DFT results

## Cu [Fm-3m], Br trapped at a vacancy, vacancies in equilibrium, under 1 bar each of HBr and H2, if no compound forms
RPBE on rescaled r2SCAN geometries results
remark: not checked against measurements
log10 of the solubility in Br atoms per host atom (100 °C): -41.2
log10 of the solubility in Br atoms per host atom (400 °C): -24.8
log10 of the solubility in Br atoms per host atom (800 °C): -17.2